Computed values

reaction TiF4* → TiF3* + F* on Al-terminated γ-TiAl(110) precovered with 8.8 H per nm², 1.37 nm² cell / rev-vdW-DF2 / titanium-fluorine distance in the activated complex (bond being broken): 3.29 Å / abs(ν_imag) at the TS, rigid slab: 167 cm-1 / net Bader charge of the adsorbate at the transition state: -2.30 e / zero-point vibrational energy correction to the forward reaction barrier: -0.04 eV